compound  symmetry  system  method  remark  result
α-cristobalite SiO2(101) surface with 4.9 single silanol groups per nm²  -  O atom (in C6H16HfN2O; bonded to Hf; accepting 2 H bonds from O) of the adsorbed product of the step O-Hf(NEtMe)3* + O → O-HfO(NEtMe)2* + NEtMe (earlier: Hf(NEtMe)4 binds at O-H and loses NEtMe as HNEtMe), areal coverage of 0.61 per square nanometer  PBEsol ΔSCF on r2SCAN+rVV10 geometries  not checked against measurements; the product may have lower forms  oxygen 1s core-electron binding energy shift (ΔCEBE) from O bonded to 2 H in gaseous H2O -4.80 eV
a-InGaZnO4 (6.9 OH/nm²)  -  O atom (in Cl2HHfO; bonded to H and Hf, and to Ga of the surface; donating an H bond to O) of the adsorbed product of the step O-HfCl3* + H2O → O-HfCl2(OH)* + HCl (earlier: HfCl4 binds at O-H and loses Cl as HCl), areal coverage of 0.86 per square nanometer  PBEsol ΔSCF on r2SCAN+rVV10 geometries  not checked against measurements; one small patch, and a learned potential made the glass; the surface is metastable, as it has a lower form; the product may have lower forms  oxygen 1s core-electron binding energy shift (ΔCEBE) from O bonded to 2 H in gaseous H2O -4.03 eV
aminated m-HfO2(001) surface with bridging NH2 and bridging OH coverages of 3.8 and 3.8 nm⁻², respectively  -  O atom (bonded to C, and to Hf of the surface; accepting an H bond from N) of intact adsorbed HCOOH, areal coverage of 0.95 per square nanometer  r2SCAN ΔSCF on r2SCAN+rVV10 geometries  not checked against measurements; the surface is metastable, as it has a lower form; at best metastable, as a reacted form is lower; less sure, as electrons probably drifted into a level that the hole pulls down  EB(O 1s) − EB(O 1s, O bonded to C in HCOOH gas) -1.11 eV; O 1s core-level shift minus its initial-state part, relative to O bonded to C in gas-phase HCOOH -1.80 eV
a-Ga-Zn-O (cation ratio Ga:Zn = 1:5)  -  O atom (neighbours Zn at 1.95 Å (which has 4 O), Zn at 1.96 Å (4 O), Zn at 2.01 Å (4 O), Zn at 2.07 Å (4 O)), defect-free, melt-quenched sample 6  HSE06 ΔSCF on r2SCAN geometries  not checked against measurements; a learned potential made the glass  core-electron binding energy shift ΔCEBE of O 1s from the O mean in the defect-free film -0.09 eV
amorphous indium gallium zinc oxide with an atomic ratio of In:Ga:Zn = 5:1:3  -  O atom (of those within 4 Å) whose 1s level changes most at an O vacancy holding one H (charge +1)  LAK ΔSCF on r2SCAN geometries  not checked against measurements; a learned potential made the glass; without the cell's charged background, about 0.2 eV higher per unit of positive charge; some sites aren't minima in HSE06; some sites include a lasting rearrangement of the glass  O 1s BE shift vs. the defect-free film's O mean (average of 18 sites) 0.08 eV; O 1s core-level binding energy shift relative to the O average in the defect-free film (minimum over 18 sites) -0.73 eV; highest O 1s core-level shift among 18 sites, relative to the mean O 1s binding energy of the defect-free film 0.57 eV; site-averaged oxygen 1s core-electron binding energy shift (ΔCEBE) for the 4 sites bonded to 3 indium and 1 zinc atoms, relative to the oxygen mean in the defect-free film 0.03 eV
a-Ga-Zn-O (cation ratio Ga:Zn = 1:2)  -  O atom (of a hydroxyl; neighbours Ga at 1.92 Å (which has 4 O), Zn at 2.12 Å (4 O), Zn at 2.34 Å (5 O); H at 0.974 Å; 0.97 Å from the defect) at interstitial H (charge -1; as a hydroxyl; nearest metals Zn at 2.5 Å, Ga at 2.5 Å, Zn at 2.6 Å, Zn at 2.7 Å and Zn at 3.0 Å)  HSE06 ΔSCF on r2SCAN geometries  a learned potential made the glass; metals trap two of the electrons, and in HSE06 such forms are almost never as stable as charge +1; includes a lasting rearrangement of the glass; without the cell's charged background, about 0.2 eV higher per unit of positive charge  core-electron binding energy shift ΔCEBE of O 1s from the O mean in the defect-free film 1.56 eV
a-In-Ga-O (cation ratio In:Ga = 1:5)  -  O atom (neighbours Ga at 1.83 Å (which has 5 O), Ga at 2.00 Å (5 O), In at 2.08 Å (6 O); 2.41 Å from the defect) at interstitial H (charge -1; as H on metal; nearest metals Ga at 1.5 Å, Ga at 2.7 Å, Ga at 2.8 Å, Ga at 2.9 Å and Ga at 3.1 Å)  LAK ΔSCF on r2SCAN geometries  not checked against measurements; a learned potential made the glass; usually not the lowest form at this charge; without the cell's charged background, about 0.2 eV higher per unit of positive charge  core-electron binding energy shift ΔCEBE of O 1s from the O mean in the defect-free film -0.15 eV
(0001) surface of β-Si3N4 with NH2 and NH coverages of 6.0 and 6.0 nm⁻²  -  O atom (in C5CrO5; bonded to C; 2.4 Å above the adsorbate-free surface's top heavy atom; one of 4 alike) of the adsorbed product of the step Cr(CO)6 → Cr(CO)5* + CO, areal coverage of 0.67 per square nanometer  PBEsol ΔSCF on r2SCAN+rVV10 geometries  not checked against measurements; the product may have lower forms; less sure, as electrons probably drifted into a level that the hole pulls down  EB(O 1s) − EB(O 1s, O bonded to C in Cr(CO)6 gas) -2.65 eV
a-In-Ga-O (cation ratio In:Ga = 1:1)  -  O atom (of a hydroxyl; neighbours Ga at 2.10 Å (which has 5 O), In at 2.19 Å (6 O), In at 2.28 Å (6 O); H at 0.975 Å; 0.98 Å from the defect) at interstitial H (charge +1; as a hydroxyl; nearest metals In at 2.5 Å, Ga at 2.7 Å, In at 2.7 Å, In at 2.8 Å and Ga at 2.9 Å)  r2SCAN ΔSCF  a learned potential made the glass; without the cell's charged background, about 0.2 eV higher per unit of positive charge  core-electron binding energy shift ΔCEBE of O 1s from the O mean in the defect-free film 1.31 eV
Si0.5Ge0.5(100)-(2×1):Cl with one Cl per dimer atom  -  O atom (in O3Ru; bonded to Ru) of reacted RuO4 (split into O2Ru (on Ge and Si), O (on Ge and Si) and O (on Si)), areal coverage of 0.82 per square nanometer  r2SCAN ΔSCF on r2SCAN+rVV10 geometries  not checked against measurements; one random arrangement of the alloy; other products may be lower; less sure, as electrons probably drifted into a level that the hole pulls down  EB(O 1s) − EB(O 1s, O bonded to Ru in RuO4 gas) -3.20 eV; O 1s core-level shift minus its initial-state part, relative to O bonded to Ru in gas-phase RuO4 -2.80 eV
Al2O3/Si(001) stack  -  O atom (bonded to 3 Al at 1.77 to 1.97 Å; 2.3 Å from the defect's centre; 5.2 Å into the amorphous Al2O3 from the interface) at an O vacancy (charge +2; 6.7 Å into the amorphous Al2O3 from the interface) in a stack  HSE06 ΔSCF  atoms' shifts narrowly missed their lab check; one small model of the interface; includes a wider rearrangement of the stack; atoms move off their sites  change in the same atom's O 1s binding energy on introducing the defect 0.72 eV
amorphous HfO2 on amorphous InGaZn4O7  -  O atom (bonded to 1 Ga at 1.85 Å, 2 Zn at 1.91 to 2.08 Å and 1 In at 2.40 Å; 2.4 Å from the defect's centre; 3.5 Å into the amorphous InGaZn4O7 from the interface) at an O vacancy (charge +2; 2.7 Å into the amorphous InGaZn4O7 from the interface) in a stack  HSE06 ΔSCF  atoms' shifts narrowly missed their lab check; one small model of the interface; includes a wider rearrangement of the stack  change in the same atom's O 1s binding energy on introducing the defect 0.31 eV
β-gallia  C2/m  complex of a Zr atom occupying a Ga lattice site and a native O interstitial, charge -1, on the Ga site with 6 O at 1.94 to 2.07 Å, atom: O with 2 Ga at 1.91 to 1.92 Å, 1 Zr at 2.04 Å and 4 O at 2.29 to 2.46 Å, part of the defect  HSE06 ΔSCF on r2SCAN geometries  such values missed their lab check  O 1s XPS chemical shift vs. the mean of all oxygen sites in the defect-free crystal -2.24 eV
amorphous In-Zn oxide (In:Zn = 2:1)  -  O atom (neighbours Zn at 1.90 Å (which has 4 O), Zn at 1.93 Å (4 O), Zn at 1.97 Å (3 O), Zn at 1.98 Å (4 O); 2.95 Å from the defect) at interstitial H (charge -1; as H on metal; nearest metals Zn at 1.6 Å, Zn at 1.8 Å, Zn at 2.9 Å, In at 2.9 Å and In at 3.1 Å)  LAK ΔSCF on r2SCAN geometries  not checked against measurements; a learned potential made the glass; usually not the lowest form at this charge; without the cell's charged background, about 0.2 eV higher per unit of positive charge  core-electron binding energy shift ΔCEBE of O 1s from the O mean in the defect-free film 0.39 eV
a-In-Ga-O (cation ratio In:Ga = 3:1)  -  O atom (of a hydroxyl; neighbours Ga at 2.05 Å (which has 5 O), In at 2.20 Å (6 O), In at 2.47 Å (5 O); H at 1.000 Å; 1.0 Å from the defect) at interstitial H (charge +1; as a hydroxyl; nearest metals Ga at 2.4 Å, In at 2.6 Å, In at 2.7 Å, In at 2.9 Å and In at 3.1 Å)  HSE06 ΔSCF on r2SCAN geometries  a learned potential made the glass; without the cell's charged background, about 0.2 eV higher per unit of positive charge  core-electron binding energy shift ΔCEBE of O 1s from the O mean in the defect-free film 1.20 eV
Si4O5N2/Si(001) stack  -  added O atom (bonded to 1 H at 0.96 Å and 1 Si at 1.63 Å with an angle of 115°; 4.0 Å into the amorphous Si4O5N2 from the interface) at a Si dangling bond (backed by two N and one O) with added OH (charge 0; 4.2 Å into the amorphous Si4O5N2 from the interface) in a stack  PBEsol ΔSCF on HSE06 geometries  atoms' shifts narrowly missed their lab check; one small model of the interface  O 1s chemical shift from the average binding energy in the bulk-like region of the amorphous Si4O5N2 in the absence of the defect -0.10 eV; O 1s core-level shift in the initial-state approximation, relative to the average for atoms inside the amorphous Si4O5N2 in the absence of the defect -0.21 eV; screening contribution to the O 1s binding-energy shift with respect to the average inside the a-Si4O5N2 without the defect 0.11 eV
amorphous ZrO2 on amorphous Al2O3  -  O atom (bonded to 4 Zr at 2.06 to 2.38 Å; 3.3 Å from the defect's centre; 2.6 Å into the amorphous ZrO2 from the interface) at interstitial H (charge +1; 2.4 Å into the amorphous ZrO2 from the interface) in a stack  HSE06 ΔSCF  atoms' shifts narrowly missed their lab check; one small model of the interface  change in the same atom's O 1s binding energy on introducing the defect 0.37 eV
hydroxylated (0001) surface of hexagonal La2O3 with 10.0 OH groups per nm²  -  surface O atom (bonded to H and 2 La, and to Zn of the adsorbate; level with the adsorbate-free surface's top heavy atom; one of 3 alike) beside the adsorbed product of the step O-H* + ZnEt2 → O-ZnEt* + C2H6, areal coverage of 0.83 per square nanometer  PBEsol ΔSCF on r2SCAN+rVV10 geometries  its lab check passed, but had no case like this; one of several forms of this termination; the surface is metastable, as it has a lower form; the substrate's O line converged slowly; the product may have lower forms; a little less sure, as it converged slowly  O 1s chemical shift referenced to the substrate's own O 1s line 2.61 eV
amorphous SiO2 with an amorphous Al2O3 overlayer  -  O atom (bonded to 3 Al at 1.71 to 1.84 Å; 2.3 Å from the defect's centre; 2.8 Å into the amorphous Al2O3 from the interface) at an O vacancy (charge +2; 2.6 Å into the amorphous Al2O3 from the interface) in a stack  HSE06 ΔSCF  atoms' shifts narrowly missed their lab check; one small model of the interface; not converged with the cell's size  change in the same atom's O 1s binding energy on introducing the defect 2.38 eV
amorphous indium gallium zinc oxide with an atomic ratio of In:Ga:Zn = 3:1:2  -  O atom (of a hydroxyl; neighbours Zn at 2.09 Å (which has 5 O), In at 2.21 Å (6 O), In at 2.39 Å (6 O); H at 0.972 Å; 0.97 Å from the defect) at interstitial H (charge -1; as a hydroxyl; nearest metals In at 2.5 Å, In at 2.6 Å, Zn at 2.6 Å, Zn at 2.7 Å and Zn at 2.7 Å)  r2SCAN ΔSCF  a learned potential made the glass; metals trap two of the electrons, and in HSE06 such forms are almost never as stable as charge +1; includes a lasting rearrangement of the glass; without the cell's charged background, about 0.2 eV higher per unit of positive charge  core-electron binding energy shift ΔCEBE of O 1s from the O mean in the defect-free film 1.38 eV
SiO2/Si(001) stack under +1.5% biaxial strain (tensile)  -  O atom (bonded to 2 Si at 1.60 to 1.62 Å with an angle of 149°; 4.3 Å from the defect's centre; 4.2 Å into the amorphous SiO2 from the other interface) at interstitial H (charge -1; 5.3 Å into the amorphous SiO2 from the interface) in a stack  PBEsol ΔSCF on HSE06 geometries  atoms' shifts narrowly missed their lab check; one small model of the interface  O 1s chemical shift from the average binding energy in the bulk-like region of the amorphous SiO2 in the absence of the defect -0.76 eV; O 1s core-level shift in the initial-state approximation, relative to the average for atoms inside the amorphous SiO2 in the absence of the defect -0.61 eV; screening contribution to the O 1s binding-energy shift with respect to the average inside the a-SiO2 without the defect -0.15 eV
amorphous Al2O3 with 7.2 OH per nm²  -  O atom (bonded to C and Hf; O-C 1.42 Å, O-Hf 1.94 Å) of intact adsorbed Hf(OtBu)4, coverage 0.45 per nm²  HSE06 ΔSCF on r2SCAN+rVV10 geometries  not checked against measurements; one small patch, and a learned potential made the glass; the surface is metastable, as it has a lower form; partly dissociated, with a bond stretched by over 18%; a bond of the surface opens  core-level O 1s binding-energy shift (relative to O bonded to C and Hf in gaseous Hf(OtBu)4) -0.23 eV
monoclinic HfO2(001) between Ti3AlC(001) electrodes  -  O atom (bonded to 1 Al at 2.01 Å, 1 Ti at 2.03 Å and 2 Hf at 2.09 to 2.12 Å; 2.4 Å from the defect's centre; 1.5 Å into the monoclinic HfO2(001) from the electrode's outer plane) at interstitial H (1.8 Å into the monoclinic HfO2(001) from the electrode's outer plane) in a stack  r2SCAN ΔSCF  atoms' shifts narrowly missed their lab check; one small model of the interface; the stack's own moments are left out; the shift's zero is unsure by a few tenths of an eV  O 1s core-level shift relative to the mean binding energy 3 to 5.5 Å from the metal in defect-free monoclinic HfO2(001) -0.44 eV
amorphous InGa3Zn2O8 with an amorphous Al2O3 overlayer  -  O atom (bonded to 1 H at 0.97 Å, 1 Al at 1.81 Å, 1 Ga at 2.13 Å and 1 Zn at 2.22 Å; bonded to the added H; 0.3 Å into the amorphous InGa3Zn2O8 from the interface) at interstitial H (charge +1; 0.9 Å into the amorphous InGa3Zn2O8 from the interface) in a stack  PBEsol ΔSCF on HSE06 geometries  atoms' shifts narrowly missed their lab check; one small model of the interface  change in the same atom's O 1s binding energy on introducing the defect 1.98 eV; initial-state part of the defect-induced O 1s BE shift (same atom, with vs. without the defect) 1.53 eV; final-state contribution to the O 1s core-level shift relative to the same atom without the defect 0.45 eV
amorphous indium gallium zinc oxide with an atomic ratio of In:Ga:Zn = 2:3:1  -  O atom (neighbours Ga at 1.92 Å (which has 4 O), Ga at 1.95 Å (5 O), In at 2.19 Å (6 O), Zn at 2.39 Å (4 O); 2.42 Å from the defect) at interstitial H (charge -1; as H on metal; nearest metals Zn at 1.7 Å, Ga at 2.0 Å, In at 2.2 Å, In at 2.3 Å and Zn at 2.9 Å)  r2SCAN ΔSCF  not checked against measurements; a learned potential made the glass; usually not the lowest form at this charge; without the cell's charged background, about 0.2 eV higher per unit of positive charge  core-electron binding energy shift ΔCEBE of O 1s from the O mean in the defect-free film -0.23 eV
GeO2/Ge(110) stack  -  O atom (bonded to 2 Ge at 1.73 to 1.79 Å with an angle of 134°; 3.4 Å from the defect's centre; 0.6 Å into the amorphous GeO2 from the interface) at a Ge dangling bond (backed by three Ge) (charge -1; 0.5 Å into the Ge from the interface) in a stack  PBEsol ΔSCF on HSE06 geometries  atoms' shifts narrowly missed their lab check; one small model of the interface  O 1s chemical shift from the average binding energy in the bulk-like region of the amorphous GeO2 in the absence of the defect -1.35 eV; O 1s core-level shift in the initial-state approximation, relative to the average for atoms inside the amorphous GeO2 in the absence of the defect -0.54 eV; screening contribution to the O 1s binding-energy shift with respect to the average inside the a-GeO2 without the defect -0.81 eV
a-In-Zn-O (cation ratio In:Zn = 1:2)  -  O atom (neighbours Zn at 1.99 Å (which has 4 O), Zn at 2.09 Å (4 O), In at 2.10 Å (5 O), In at 2.25 Å (6 O); 1.68 Å from the defect) at an O vacancy (charge +2; the missing O was bonded to 2 In and 2 Zn; nearest metals Zn at 1.9 Å, In at 1.9 Å, Zn at 2.0 Å, In at 2.5 Å and Zn at 3.0 Å)  HSE06 ΔSCF on r2SCAN geometries  not checked against measurements; a learned potential made the glass; without the cell's charged background, about 0.2 eV higher per unit of positive charge  core-electron binding energy shift ΔCEBE of O 1s from the O mean in the defect-free film 0.54 eV
bare Cu(110) surface  -  O atom (in ClMoO2; bonded to Mo, and to 2 Cu of the surface) of the adsorbed product of the step MoO2Cl2 → MoO2Cl* + Cl*, areal coverage of 0.93 per square nanometer  PBEsol ΔSCF on r2SCAN+rVV10 geometries  not checked against measurements; not fully relaxed in its magnetic state; the product may have lower forms  O 1s binding energy shift relative to O bonded to Mo in gas-phase MoO2Cl2 (work function of the adsorbate-free surface added) -3.39 eV
amorphous In3GaZn2O8 with an amorphous HfO2 overlayer  -  O atom (bonded to 1 H at 0.99 Å, 1 Zn at 2.17 Å, 1 In at 2.18 Å and 1 Hf at 2.28 Å; bonded to the added H; 0.5 Å into the amorphous In3GaZn2O8 from the interface) at an O vacancy with added 2 H (charge +2; 0.4 Å into the amorphous In3GaZn2O8 from the interface) in a stack  r2SCAN ΔSCF on HSE06 geometries  atoms' shifts narrowly missed their lab check; one small model of the interface  change in the same atom's O 1s binding energy on introducing the defect 2.32 eV
amorphous In-Ga-Zn oxide (In:Ga:Zn = 1:4:1)  -  O atom (neighbours Ga at 1.81 Å (which has 4 O), Zn at 1.88 Å (4 O), Zn at 2.05 Å (4 O); 2.63 Å from the defect) at an O vacancy (charge +2; the missing O was bonded to 2 In and 1 Ga; nearest metals In at 2.3 Å, Ga at 2.7 Å, In at 2.8 Å, Ga at 3.1 Å and Ga at 3.3 Å)  r2SCAN ΔSCF  not checked against measurements; a learned potential made the glass; without the cell's charged background, about 0.2 eV higher per unit of positive charge  core-electron binding energy shift ΔCEBE of O 1s from the O mean in the defect-free film -0.44 eV
a-Ga-Zn-O (cation ratio Ga:Zn = 5:1)  -  O atom (neighbours Ga at 1.84 Å (which has 4 O), Ga at 1.84 Å (3 O), Zn at 1.89 Å (4 O); 2.61 Å from the defect) at an O vacancy holding one H (charge -1; as H on metal; the missing O was bonded to 3 Ga; nearest metals Ga at 1.8 Å, Ga at 1.8 Å, Ga at 1.9 Å, Zn at 3.6 Å and Ga at 3.6 Å)  HSE06 ΔSCF on r2SCAN geometries  not checked against measurements; a learned potential made the glass; metals trap two of the electrons; without the cell's charged background, about 0.2 eV higher per unit of positive charge  core-electron binding energy shift ΔCEBE of O 1s from the O mean in the defect-free film -0.34 eV
Hf0.5Zr0.5O2 (orthorhombic, (100) orientation) on SiO2 (amorphous)  -  O atom (bonded to 2 Si at 1.69 to 1.73 Å, 1 Zr at 2.47 Å and 1 Hf at 2.82 Å; 2.5 Å from the defect's centre; 0.3 Å into the amorphous SiO2 from the interface) at an O vacancy (charge +2; 0.4 Å into the orthorhombic Hf0.5Zr0.5O2 from the interface) in a stack  r2SCAN ΔSCF on HSE06 geometries  atoms' shifts narrowly missed their lab check; one small model of the interface; the alloy is an ordered stand-in  change in the same atom's O 1s binding energy on introducing the defect 0.33 eV